Relaxed structures from a DFT study of Ge on B's site at the B core of the 30° Shockley partial in BAs (F-43m)

They can include metastable forms and reference structures, such as a clean host or a free molecule. Learned potentials proposed many of the starting structures, and made any amorphous part.

The defect in the dipole's cell (As288B287Ge, charge -1), relaxed in r2SCAN:
576
Lattice="18.0959 -16.6167 0.8433 17.1672 16.6167 -0.6945 0 0 13.5337" pbc="T T T"
As 10.551 7.94 -0.265
B 12.526 8.626 -0.167
B 24.255 8.653 -0.21
B 14.569 3.098 -0.055
As 14.522 5.17 -0.113
As 20.394 5.182 -0.093
B 16.478 5.863 -0.091
B 22.331 5.883 -0.138
As 16.463 7.935 -0.104
As 22.316 7.946 -0.146
B 18.418 8.626 -0.099
As 12.547 10.708 -0.147
As 18.428 10.698 -0.076
B 14.522 11.393 -0.084
B 20.379 11.389 -0.094
As 18.504 2.413 -0.02
B 20.437 3.113 -0.047
As 14.574 13.468 -0.017
As 20.413 13.462 -0.039
B 16.546 14.166 0.007
B 12.768 0.321 0.096
B 18.589 0.341 0.064
B 22.638 -2.416 0.218
As 10.84 -0.378 0.155
B 10.92 -2.457 0.258
As 24.705 -5.866 0.379
B 9.045 -5.262 0.417
As 9.018 -3.22 0.41
As 26.686 -3.03 0.415
As 7.089 -5.917 0.503
B 26.682 -5.143 0.471
B 5.191 -2.464 0.612
As 5.266 -0.367 0.74
B 28.736 -2.439 0.757
B 3.361 0.341 0.823
As 34.768 -0.356 0.971
B 32.855 0.353 1.018
As 3.55 2.427 1.004
As 29.059 -0.394 1.059
B 5.553 3.106 1.077
As 5.594 5.182 1.156
B 29.153 3.226 1.277
As 29.16 5.268 1.315
B 7.58 5.846 1.319
As 27.188 2.723 1.429
B 25.245 5.922 1.445
B 9.564 8.652 1.391
As 9.626 2.34 1.5
As 11.557 5.155 1.497
As 23.316 5.2 1.542
As 13.514 7.935 1.541
As 25.238 7.97 1.451
As 21.425 2.423 1.646
B 11.594 3.072 1.566
B 23.351 3.132 1.582
As 17.467 5.174 1.61
B 13.523 5.856 1.559
B 19.412 5.866 1.6
As 19.394 7.934 1.588
B 15.479 8.625 1.584
B 21.339 8.624 1.559
As 15.494 10.701 1.609
As 21.34 10.686 1.58
B 17.456 11.392 1.626
As 25.165 -0.411 1.714
B 21.518 0.351 1.729
As 15.574 2.409 1.659
B 17.516 3.104 1.659
As 17.499 13.466 1.687
B 19.454 14.163 1.677
B 17.752 -13.475 1.843
As 13.767 -0.362 1.79
As 19.589 -0.351 1.762
B 15.688 0.337 1.764
As 15.794 -14.172 1.851
As 17.798 -11.404 1.905
B 19.76 -10.717 1.923
As 19.774 -8.645 1.948
B 15.871 -7.939 1.944
As 15.85 -5.874 1.932
B 17.796 -5.185 1.922
As 11.912 -3.141 1.939
As 17.747 -3.115 1.872
B 13.84 -2.435 1.881
B 19.691 -2.423 1.87
B 9.83 0.291 1.852
B 13.931 -10.679 1.954
As 13.926 -8.623 1.973
B 21.737 -7.963 1.992
As 21.722 -5.891 1.974
B 11.949 -5.21 1.985
B 23.681 -5.207 2.037
As 23.63 -3.141 1.966
B 25.577 -2.428 2.016
As 25.693 -8.672 2.14
B 10.029 -7.987 2.069
As 10.022 -5.945 2.072
B 8.056 -2.576 2.147
As 27.675 -5.865 2.21
B 6.113 -5.249 2.221
Ge 27.192 0.52 2.189
As 6.12 -3.197 2.266
B 29.664 -5.212 2.382
As 8.057 -0.566 2.449
As 29.714 -3.137 2.46
B 31.714 -2.447 2.531
As 2.374 -0.358 2.493
B 0.459 0.348 2.543
B 6.241 0.323 2.45
As 31.923 -0.358 2.711
B 30.046 0.345 2.793
As 6.533 2.384 2.775
As 30.079 2.46 2.922
B 28.173 5.928 3.037
B 8.572 3.021 3.095
As 8.573 5.127 3.059
As 26.201 5.315 3.146
As 10.551 7.942 3.119
B 26.202 3.307 3.159
B 10.551 5.844 3.152
B 22.337 5.877 3.247
As 22.319 7.939 3.237
B 12.526 8.627 3.219
B 24.262 8.63 3.174
As 12.545 10.71 3.243
As 12.628 2.395 3.302
As 24.319 2.458 3.276
B 14.575 3.101 3.327
B 20.444 3.109 3.337
As 14.525 5.172 3.27
As 20.398 5.178 3.291
B 16.479 5.864 3.292
As 16.463 7.935 3.279
B 18.417 8.626 3.284
As 18.427 10.697 3.307
B 14.52 11.393 3.305
B 20.378 11.388 3.288
As 20.408 13.46 3.342
B 18.607 0.341 3.449
B 24.325 0.361 3.418
As 18.509 2.413 3.363
As 14.57 13.469 3.377
B 16.541 14.166 3.399
As 18.703 -14.178 3.522
B 20.68 -13.481 3.547
As 10.897 -0.384 3.538
As 16.677 -0.353 3.468
As 22.442 -0.344 3.475
B 12.799 0.325 3.468
B 14.851 -13.463 3.572
As 14.883 -11.392 3.628
As 20.733 -11.409 3.615
B 16.834 -10.707 3.609
As 16.841 -8.636 3.632
B 18.796 -7.95 3.637
As 18.778 -5.879 3.625
B 14.869 -5.189 3.625
B 20.732 -5.193 3.647
As 14.824 -3.121 3.578
As 20.682 -3.121 3.591
B 10.937 -2.47 3.638
B 16.76 -2.425 3.552
B 22.628 -2.419 3.615
B 22.711 -10.732 3.68
As 11.006 -8.644 3.745
As 22.73 -8.649 3.702
B 12.947 -7.946 3.679
As 12.93 -5.885 3.669
B 24.705 -7.963 3.798
As 24.705 -5.868 3.765
B 9.056 -5.301 3.786
As 9.044 -3.273 3.78
As 26.689 -3.042 3.806
As 7.093 -5.934 3.883
B 26.682 -5.149 3.854
B 5.182 -2.465 3.991
B 28.732 -2.403 4.141
As 5.234 -0.364 4.117
B 3.341 0.348 4.2
B 27.217 0.554 4.29
As 34.757 -0.356 4.383
B 32.841 0.352 4.44
As 3.548 2.429 4.388
As 29.015 -0.333 4.465
B 5.558 3.099 4.466
As 5.596 5.178 4.541
B 29.137 3.194 4.653
As 29.147 5.242 4.699
B 7.582 5.845 4.704
As 27.208 2.547 4.76
B 9.563 8.654 4.776
As 9.646 2.351 4.882
B 11.606 3.082 4.948
As 11.563 5.161 4.879
As 23.314 5.201 4.935
B 13.527 5.859 4.942
B 25.241 5.932 4.867
As 13.517 7.935 4.924
As 25.236 7.976 4.86
B 21.34 8.626 4.94
As 15.576 2.409 5.043
As 21.422 2.422 5.04
B 17.518 3.104 5.042
B 23.349 3.131 4.978
As 17.468 5.175 4.993
B 19.414 5.867 4.982
As 19.395 7.935 4.97
B 15.482 8.625 4.967
As 15.498 10.698 4.992
As 21.343 10.689 4.96
B 17.459 11.39 5.009
As 25.481 -0.3 5.058
B 15.691 0.338 5.147
B 21.492 0.349 5.15
As 17.504 13.463 5.07
B 19.459 14.163 5.06
As 15.789 -14.172 5.245
B 17.748 -13.474 5.233
As 8.073 -0.571 5.199
As 13.77 -0.362 5.177
As 19.575 -0.352 5.169
B 9.895 0.302 5.203
As 17.798 -11.402 5.292
B 13.92 -10.693 5.338
B 19.761 -10.713 5.309
As 19.778 -8.639 5.334
B 15.867 -7.944 5.329
As 15.847 -5.877 5.319
B 17.793 -5.187 5.308
As 11.917 -3.142 5.327
As 17.744 -3.117 5.26
As 23.667 -3.092 5.349
B 13.843 -2.435 5.264
B 19.685 -2.424 5.26
As 13.921 -8.631 5.36
B 21.744 -7.953 5.377
As 21.735 -5.874 5.359
B 11.95 -5.21 5.37
B 23.701 -5.175 5.42
B 25.635 -2.361 5.4
As 25.693 -8.672 5.525
B 10.028 -7.985 5.46
As 10.023 -5.943 5.462
B 8.075 -2.58 5.475
As 27.672 -5.861 5.597
B 6.117 -5.243 5.598
As 6.129 -3.189 5.638
B 29.657 -5.198 5.767
B 6.309 0.305 5.805
As 29.695 -3.113 5.851
B 31.694 -2.438 5.921
As 2.389 -0.36 5.878
B 0.483 0.348 5.926
As 31.83 -0.347 6.121
B 29.895 0.382 6.222
As 6.556 2.37 6.155
As 30.042 2.466 6.322
As 8.578 5.125 6.441
B 28.174 5.912 6.422
B 8.582 3.017 6.479
B 26.253 3.144 6.532
As 26.234 5.221 6.519
B 10.553 5.845 6.535
As 10.553 7.942 6.501
B 22.332 5.883 6.631
As 22.317 7.947 6.621
B 12.528 8.629 6.599
B 24.255 8.658 6.558
As 12.547 10.711 6.621
As 12.625 2.396 6.687
As 18.504 2.414 6.748
As 24.338 2.447 6.661
B 14.574 3.101 6.711
B 20.438 3.114 6.722
As 14.525 5.172 6.654
As 20.394 5.183 6.675
B 16.48 5.864 6.676
As 16.465 7.936 6.663
B 18.419 8.627 6.667
As 18.43 10.699 6.69
B 14.523 11.393 6.683
B 20.382 11.391 6.67
As 20.419 13.464 6.723
As 22.538 -0.339 6.83
B 12.777 0.325 6.847
B 18.586 0.341 6.838
B 24.484 0.384 6.764
As 14.574 13.467 6.752
B 16.547 14.165 6.776
As 18.712 -14.178 6.906
B 20.685 -13.48 6.932
B 16.753 -2.425 6.939
As 10.864 -0.379 6.917
As 16.662 -0.353 6.859
B 14.832 -13.468 6.962
As 14.875 -11.396 7.014
As 20.736 -11.408 6.999
B 16.829 -10.708 6.994
As 16.841 -8.637 7.017
B 18.796 -7.948 7.021
As 18.782 -5.876 7.008
B 14.864 -5.19 7.01
B 20.738 -5.186 7.03
As 14.818 -3.121 6.965
As 20.692 -3.112 6.972
B 10.932 -2.458 7.015
B 22.646 -2.411 6.995
B 22.714 -10.732 7.064
As 11 -8.651 7.133
As 22.732 -8.648 7.085
B 12.942 -7.951 7.064
As 12.924 -5.887 7.056
As 24.707 -5.861 7.149
B 24.706 -7.958 7.181
B 9.049 -5.264 7.16
B 26.68 -5.138 7.241
As 9.032 -3.223 7.155
As 26.685 -3.026 7.196
As 7.091 -5.913 7.266
B 5.198 -2.462 7.373
B 28.707 -2.379 7.542
As 5.289 -0.367 7.503
B 3.373 0.34 7.572
As 34.772 -0.357 7.744
B 32.865 0.352 7.793
As 3.558 2.422 7.768
B 5.568 3.089 7.847
As 28.857 -0.297 7.923
As 5.601 5.173 7.921
B 29.114 3.189 8.063
As 29.139 5.238 8.091
B 7.584 5.845 8.085
B 25.243 5.931 8.215
As 25.235 7.979 8.219
B 9.565 8.653 8.158
As 9.643 2.348 8.267
As 27.179 2.531 8.258
B 11.6 3.083 8.333
As 11.562 5.161 8.263
As 23.315 5.204 8.31
B 13.527 5.86 8.325
As 13.517 7.937 8.306
B 15.482 8.626 8.35
B 21.34 8.63 8.324
As 21.346 10.694 8.344
As 15.57 2.409 8.429
As 21.426 2.425 8.415
B 17.513 3.105 8.426
B 23.349 3.136 8.354
As 17.466 5.175 8.377
B 19.411 5.869 8.366
As 19.395 7.937 8.355
As 15.498 10.701 8.374
B 17.461 11.393 8.392
B 19.465 14.164 8.442
As 8.04 -0.541 8.495
As 19.589 -0.349 8.532
As 25.392 -0.295 8.527
B 15.67 0.338 8.534
B 21.518 0.351 8.501
As 17.508 13.467 8.452
As 15.797 -14.173 8.621
B 17.753 -13.474 8.612
As 17.745 -3.115 8.642
B 13.831 -2.431 8.65
B 19.689 -2.422 8.639
As 13.743 -0.359 8.566
B 9.862 0.298 8.583
As 17.8 -11.402 8.673
B 13.915 -10.695 8.725
B 19.763 -10.714 8.692
As 13.918 -8.632 8.744
As 19.779 -8.64 8.717
B 15.865 -7.943 8.713
As 15.847 -5.876 8.702
As 21.734 -5.875 8.742
B 17.794 -5.186 8.69
As 11.902 -3.133 8.712
As 23.661 -3.097 8.735
B 10.021 -7.966 8.84
B 21.744 -7.953 8.76
As 10.009 -5.914 8.845
B 11.942 -5.201 8.753
B 23.697 -5.177 8.804
B 25.614 -2.36 8.791
As 25.695 -8.671 8.906
B 8.068 -2.526 8.861
B 27.162 0.575 8.94
As 27.677 -5.863 8.976
B 6.119 -5.233 8.984
As 6.139 -3.18 9.024
B 29.663 -5.201 9.143
As 29.708 -3.12 9.216
B 6.343 0.306 9.226
B 31.712 -2.444 9.293
As 2.403 -0.358 9.257
B 0.483 0.346 9.306
As 31.908 -0.358 9.461
B 30.031 0.348 9.537
As 6.556 2.37 9.543
As 30.084 2.453 9.69
As 8.577 5.127 9.823
B 28.165 5.936 9.801
B 8.576 3.021 9.86
B 26.202 3.299 9.903
As 26.203 5.305 9.898
B 10.552 5.846 9.918
As 10.553 7.942 9.885
B 24.26 8.648 9.938
As 24.321 2.464 10.045
As 14.522 5.171 10.038
B 22.335 5.884 10.011
As 16.464 7.936 10.046
As 22.319 7.947 10.003
B 12.528 8.627 9.982
As 12.547 10.709 10.002
As 12.616 2.393 10.073
As 18.505 2.414 10.129
B 14.567 3.099 10.096
B 20.44 3.113 10.102
As 20.396 5.182 10.057
B 16.477 5.864 10.06
B 18.418 8.628 10.051
As 18.431 10.7 10.073
B 14.522 11.393 10.068
B 20.383 11.392 10.054
As 14.574 13.469 10.136
As 20.422 13.465 10.108
As 16.664 -0.352 10.234
As 22.467 -0.337 10.225
B 12.743 0.323 10.245
B 18.595 0.342 10.211
B 24.352 0.372 10.158
B 16.547 14.165 10.161
As 18.712 -14.18 10.287
B 14.852 -13.463 10.338
B 20.688 -13.484 10.312
As 14.815 -3.118 10.346
B 16.752 -2.424 10.319
As 10.812 -0.378 10.302
As 14.883 -11.394 10.393
As 20.738 -11.411 10.381
B 16.833 -10.706 10.375
B 22.715 -10.733 10.444
As 16.842 -8.636 10.399
B 12.942 -7.941 10.446
B 18.797 -7.948 10.403
As 12.923 -5.879 10.437
As 18.781 -5.877 10.391
B 14.864 -5.187 10.392
B 20.736 -5.188 10.412
As 20.688 -3.116 10.355
B 10.916 -2.45 10.405
B 22.634 -2.408 10.378
As 10.999 -8.634 10.511
As 22.733 -8.649 10.466
As 24.71 -5.862 10.529
B 24.707 -7.96 10.563
As 7.091 -5.914 10.65
B 9.035 -5.228 10.557
B 26.686 -5.145 10.619
As 9.003 -3.17 10.553
As 26.7 -3.037 10.566
B 5.202 -2.46 10.76
B 27.228 0.571 10.769
B 28.736 -2.399 10.9
As 5.318 -0.374 10.888
B 3.397 0.337 10.954
As 34.771 -0.357 11.137
As 3.56 2.422 11.148
As 28.989 -0.322 11.167
B 32.855 0.351 11.18
B 5.562 3.099 11.225
As 5.599 5.177 11.303
B 29.135 3.201 11.403
As 27.213 2.526 11.474
As 29.147 5.246 11.456
B 7.583 5.844 11.468
B 9.564 8.652 11.542
As 9.621 2.342 11.647
As 11.557 5.156 11.648
B 25.237 5.944 11.61
As 25.233 7.987 11.617
B 11.588 3.075 11.717
B 23.342 3.139 11.735
As 23.311 5.207 11.698
B 13.523 5.857 11.709
B 19.412 5.868 11.749
As 13.515 7.934 11.69
As 19.394 7.936 11.738
B 15.481 8.624 11.734
B 21.339 8.628 11.708
As 21.343 10.691 11.729
As 25.515 -0.283 11.774
As 15.57 2.409 11.81
As 21.418 2.426 11.801
B 17.513 3.104 11.809
As 17.466 5.174 11.76
As 15.498 10.699 11.758
B 17.46 11.392 11.776
As 17.508 13.465 11.835
B 19.465 14.164 11.825
As 13.746 -0.36 11.943
As 19.569 -0.351 11.922
B 15.675 0.337 11.913
B 21.483 0.352 11.888
As 15.797 -14.172 12.005
B 17.755 -13.475 11.996
As 17.742 -3.117 12.023
B 13.83 -2.431 12.033
B 19.684 -2.423 12.02
B 9.787 0.292 11.967
As 17.801 -11.403 12.055
B 13.92 -10.69 12.1
B 19.764 -10.714 12.073
As 13.921 -8.629 12.122
As 19.78 -8.639 12.099
B 21.746 -7.953 12.141
B 15.867 -7.942 12.094
As 15.847 -5.875 12.083
As 21.737 -5.873 12.123
B 11.942 -5.199 12.136
B 17.792 -5.186 12.072
As 11.899 -3.131 12.092
As 23.672 -3.087 12.109
B 25.638 -2.349 12.149
B 10.021 -7.962 12.222
As 10.009 -5.911 12.225
B 23.704 -5.173 12.184
As 25.694 -8.673 12.289
B 8.049 -2.524 12.292
As 27.674 -5.865 12.36
B 6.116 -5.239 12.37
As 6.129 -3.186 12.414
B 29.662 -5.209 12.525
As 29.708 -3.133 12.594
As 2.409 -0.359 12.635
B 6.262 0.322 12.607
B 31.7 -2.442 12.679
As 8.073 -0.535 12.689
B 0.494 0.347 12.686
As 31.849 -0.346 12.85
B 29.924 0.393 12.898
As 6.533 2.379 12.926
As 30.048 2.475 13.066
B 8.566 3.016 13.245
B 26.238 3.169 13.23
As 8.572 5.124 13.209
B 28.177 5.918 13.174
As 26.228 5.242 13.256
B 10.549 5.842 13.303
As 24.332 2.451 13.415
B 24.446 0.385 13.46
As 12.618 2.39 13.454
As 16.664 -0.353 13.618
As 22.507 -0.34 13.564
As 18.715 -14.179 13.669
B 14.838 -13.465 13.721
B 20.689 -13.484 13.693
As 14.818 -3.121 13.727
As 20.687 -3.116 13.734
B 16.754 -2.425 13.702
As 14.879 -11.392 13.775
As 20.737 -11.411 13.763
B 16.832 -10.708 13.757
B 22.714 -10.731 13.827
As 16.842 -8.636 13.78
As 22.731 -8.649 13.849
B 12.944 -7.947 13.826
B 18.797 -7.949 13.785
As 12.925 -5.884 13.817
As 18.781 -5.877 13.772
B 14.865 -5.189 13.774
B 20.736 -5.19 13.793
As 11.001 -8.646 13.888
B 24.706 -7.962 13.946
